Computed values

| Crystal | Method | Remark | d_min(Zr-Zr) [Å] |
|---|---|---|---|
| the (11-24)[1-100] symmetric tilt grain boundary in hcp Zr | r2SCAN meta-GGA | a lower structure may exist; may depend on the cell's size | 3.01 |